{"compound": "Cu at the Σ7 (321)[-111] symmetric tilt grain boundary in fcc Ir", "system": "one solute atom per 0.83 nm²", "method": "PBEsol", "remark": "only its sign in r2SCAN was checked against measurements", "ΔW_sep per solute atom (Rice-Wang), solute at the most stable site of either fracture surface, negative for embrittlement [eV]": -1.19}
{"compound": "S at the coincidence interface of Ir(111) with TiN(001)", "system": "one solute atom per 1.02 nm², matched at 16:11 surface cells, rotated by 4.3°, TiN strained by 3.6% and 0.3%", "method": "r2SCAN", "remark": "this method missed its lab check; an idealized interface, with no sites tried inside the TiN", "effect of solute on work of separation, per solute atom, Rice-Wang (positive = cohesion-enhancing, negative = embrittling), Ir-side fracture surface carrying the solute [eV]": -3.59, "change in work of separation per area for cleavage that leaves the solute on iridium [J/m2]": -0.56}
{"compound": "Cu (fcc) sigma-9 (221)[1-10] symmetric tilt boundary containing Au", "system": "one solute atom per 0.77 nm²", "method": "RPBE", "remark": "only its sign in r2SCAN was checked against measurements", "free-surface minus interface segregation energy per solute atom (Rice-Wang, negative = embrittling), with the solute at its as-cleaved surface site [eV]": -0.28}
{"compound": "Sc at the Σ9 (114)[1-10] symmetric tilt grain boundary in bcc Mo", "system": "one solute atom per 0.84 nm²", "method": "r2SCAN", "remark": "only its sign was checked against measurements", "ΔW_sep per solute atom (Rice-Wang), solute at the most stable site of either fracture surface, negative for embrittlement [eV]": -0.15, "ΔW_sep (solute at its lowest-energy fracture-surface site) [J/m2]": -0.03}
{"compound": "F at the Rh/TiN coincidence phase boundary with (111) planes facing each other and N-terminated TiN", "system": "one solute atom per 1.00 nm², matched at 16:13 surface cells, rotated by 13.9°, TiN strained by -0.4% and -0.4%", "method": "PBEsol", "remark": "the same calculation in r2SCAN missed its lab check; an idealized interface, with no sites tried inside the TiN; a lower, rearranged form isn't counted", "Rice-Wang ΔW_sep per solute, solute retained on the cleaved TiN surface (< 0 embrittling) [eV]": -3.20}
{"compound": "W-for-Rh substitution at the Σ5 (310)[001] symmetric tilt grain boundary in RhAl of CsCl type", "system": "one solute atom per 0.84 nm²", "method": "r2SCAN", "remark": "not checked against measurements", "ΔW_sep per solute atom (Rice-Wang), solute at the most stable site of either fracture surface, negative for embrittlement [eV]": 0.85, "ΔW_sep (solute at its lowest-energy fracture-surface site) [J/m2]": 0.16, "free-surface segregation energy ΔE_seg^FS in RhAl, relative to the solute on a substitutional bulk site, for the most stable site on either fracture surface (negative = segregation favored) [eV]": -0.03}
{"compound": "Ru-for-Ir substitution at the Σ5 (310)[001] symmetric tilt grain boundary in IrAl of CsCl type", "system": "one solute atom per 0.85 nm²", "method": "RPBE", "remark": "not checked against measurements", "ΔW_sep per solute atom (Rice-Wang), solute at the most stable site of either fracture surface, negative for embrittlement [eV]": 0.41}
{"compound": "S substituting for Si at the coincidence interface of B20 CoSi(001) with Ta-terminated WC-type TaN(0001)", "system": "one solute atom per 1.54 nm², matched at 8:21 surface cells, rotated by 0°, TaN strained by -0.5% and -1.5%", "method": "RPBE", "remark": "the same calculation in r2SCAN missed its lab check; an idealized interface, with no sites tried inside the TaN; the interface was relaxed in a higher electronic state; the host has moments that may be an artifact; the conductor would break within itself first", "Rice-Wang ΔW_sep per solute, solute retained on the cleaved TaN surface (< 0 embrittling) [eV]": -2.06}
{"compound": "interstitial O at the coincidence interface of B20 CoSi(001) with bcc Ta(110)", "system": "one solute atom per 1.15 nm², matched at 6:15 surface cells, rotated by 1°, Ta strained by 2.7% and -3.2%", "method": "RPBE", "remark": "the same calculation in r2SCAN missed its lab check; an idealized interface, with no sites tried inside the Ta; the interface was relaxed in a higher electronic state; the host has moments that may be an artifact; the conductor would break within itself first", "Rice-Wang ΔW_sep per solute, solute retained on the cleaved CoSi surface (< 0 embrittling) [eV]": 0.85}
{"compound": "interstitial H at the metastable form of the coincidence interface of C54 TiSi2(001) with N-terminated wurtzite AlN(000-1)", "system": "one solute atom per 0.79 nm², matched at 4:9 surface cells, rotated by 0.1°, AlN strained by 2.5% and 1.9%, with a the shortest axis and c the longest", "method": "r2SCAN", "remark": "this method missed its lab check; an idealized interface, with no sites tried inside the AlN; the clean interface may be only metastable; the conductor would break within itself first; includes a transfer of charge that parted faces wouldn't have", "Rice-Wang ΔW_sep per solute, solute retained on the cleaved AlN surface (< 0 embrittling) [eV]": -2.07, "ΔW_sep (solute on the AlN fracture surface) [J/m2]": -0.42}
{"compound": "Mg at the coincidence interface of Cu(111) with bcc Ta(110)", "system": "one solute atom per 0.78 nm², matched at 14:10 surface cells, rotated by 10.2°, Ta strained by 3.1% and -2.7%", "method": "PBEsol", "remark": "the same calculation in r2SCAN missed its lab check; an idealized interface, with no sites tried inside the Ta; the conductor would break within itself first", "effect of solute on work of separation, per solute atom, Rice-Wang (positive = cohesion-enhancing, negative = embrittling), Ta-side fracture surface carrying the solute [eV]": -0.15}
{"compound": "aluminum impurity at the (20-21)[1-210] symmetric tilt boundary in hexagonal close-packed ruthenium", "system": "one solute atom per 0.72 nm²", "method": "PBEsol", "remark": "only its sign in r2SCAN was checked against measurements", "free-surface minus interface segregation energy per solute atom (Rice-Wang, negative = embrittling), with the solute at its as-cleaved surface site [eV]": -0.62}
{"compound": "substitutional B on Si sites at the (110) twin boundary of MnP-type NiSi", "system": "one solute atom per 0.68 nm²", "method": "PBEsol", "remark": "not checked against measurements; the fracture surfaces are metastable", "free-surface minus interface segregation energy per solute atom (Rice-Wang, negative = embrittling), with the solute at its as-cleaved surface site [eV]": -0.19}
{"compound": "S substituting for Mo at the (103)[010] symmetric tilt grain boundary in C11b MoSi2", "system": "one solute atom per 0.99 nm²", "method": "r2SCAN", "remark": "not checked against measurements", "ΔW_sep per solute atom (Rice-Wang), solute at the most stable site of either fracture surface, negative for embrittlement [eV]": -5.31, "ΔW_sep (solute at its lowest-energy fracture-surface site) [J/m2]": -0.86, "free-surface segregation energy ΔE_seg^FS in MoSi2, relative to the solute on a substitutional bulk site, for the most stable site on either fracture surface (negative = segregation favored) [eV]": -6.48}
{"compound": "Cl substituting for Co at the coincidence interface of Si-terminated CoSi2(111) with two sheets of graphene", "system": "one solute atom per 1.10 nm², matched at 3:7 surface cells, rotated by 10.9°, graphene strained by 0.1% and 0.1%", "method": "rev-vdW-DF2", "remark": "the same calculation in r2SCAN missed its lab check; an idealized interface, with no sites tried inside the graphene", "change in ideal cleavage energy per impurity atom with the impurity staying on graphene (Rice–Wang, negative if weakening) [eV]": 1.82}
{"compound": "H at the coincidence-site-lattice (CSL) interface of Cu(111) and trigonal Ta2N(0001) with Ta termination", "system": "one solute atom per 0.72 nm², matched at 13:9 surface cells, rotated by 13.9°, Ta2N strained by -1.2% and -1.2%", "method": "r2SCAN", "remark": "this method missed its lab check; an idealized interface, with no sites tried inside the Ta2N; the conductor would break within itself first", "effect of solute on work of separation, per solute atom, Rice-Wang (positive = cohesion-enhancing, negative = embrittling), Cu-side fracture surface carrying the solute [eV]": -0.25, "change in work of separation per area for cleavage that leaves the solute on copper [J/m2]": -0.06}
{"compound": "phosphorus substituted for cobalt at the Σ11 (113)[1-10] symmetrical tilt grain boundary in fluorite-structured CoSi2", "system": "one solute atom per 0.94 nm²", "method": "PBEsol", "remark": "not checked against measurements; the fracture surfaces are metastable", "ΔW_sep per solute atom (Rice-Wang), solute at the most stable site of either fracture surface, negative for embrittlement [eV]": -1.74}
{"compound": "Si-site As at the (131) twin boundary in the C54 phase of TiSi2", "system": "one solute atom per 0.73 nm², with a the shortest axis and c the longest", "method": "RPBE", "remark": "not checked against measurements", "ΔW_sep per solute atom (Rice-Wang), solute at the most stable site of either fracture surface, negative for embrittlement [eV]": -0.77}
{"compound": "interstitial B at the Si-terminated CoSi2(111)/Si-terminated 3C-SiC(111) coincidence interface", "system": "one solute atom per 1.10 nm², matched at 9:13 surface cells, rotated by 13.9°, SiC strained by 1.5% and 1.5%", "method": "PBEsol", "remark": "the same calculation in r2SCAN missed its lab check; an idealized interface, with no sites tried inside the SiC", "Rice-Wang ΔW_sep per solute, solute retained on the cleaved CoSi2 surface (< 0 embrittling) [eV]": 0.78}
{"compound": "Ag at the Cu(111)/h-BN interface (coherent, 2 BN layers)", "system": "one solute atom per 0.66 nm², matched at 1:1 surface cells, rotated by 0°, BN strained by 0.7% and 0.7%", "method": "RPBE+D4", "remark": "the same calculation in r2SCAN missed its lab check; an idealized interface, with no sites tried inside the BN", "effect of solute on work of separation, per solute atom, Rice-Wang (positive = cohesion-enhancing, negative = embrittling), Cu-side fracture surface carrying the solute [eV]": -0.05}
{"compound": "hydrogen at the coincidence-lattice interface between the (110) face of Mo and the (0001) face of Ru", "system": "one solute atom per 1.05 nm², matched at 15:16 surface cells, rotated by 24.7°, Ru strained by 3% and 0.9%", "method": "PBEsol", "remark": "the same calculation in r2SCAN missed its lab check; an idealized interface, with no sites tried inside the Ru", "effect of solute on work of separation, per solute atom, Rice-Wang (positive = cohesion-enhancing, negative = embrittling), Mo-side fracture surface carrying the solute [eV]": -0.80}
{"compound": "P substituting for Si at the (211) twin boundary in C11b WSi2", "system": "one solute atom per 0.85 nm²", "method": "PBEsol", "remark": "not checked against measurements", "ΔW_sep per solute atom (Rice-Wang), solute at the most stable site of either fracture surface, negative for embrittlement [eV]": -0.68}
{"compound": "Zn segregant at the N-terminated Ru(0001)/TiN(111) coincidence interface", "system": "one solute atom per 1.01 nm², matched at 16:13 surface cells, rotated by 13.9°, TiN strained by 0.3% and 0.3%", "method": "r2SCAN", "remark": "this method missed its lab check; an idealized interface, with no sites tried inside the TiN", "Rice-Wang ΔW_sep per solute, solute retained on the cleaved TiN surface (< 0 embrittling) [eV]": -0.19, "ΔW_sep (solute on the TiN fracture surface) [J/m2]": -0.03}
{"compound": "Σ5 (210)[001] symmetric tilt grain boundary in CsCl-type NiAl containing interstitial C", "system": "one solute atom per 0.73 nm²", "method": "PBEsol", "remark": "not checked against measurements", "ΔW_sep per solute atom (Rice-Wang), solute at the most stable site of either fracture surface, negative for embrittlement [eV]": -0.68}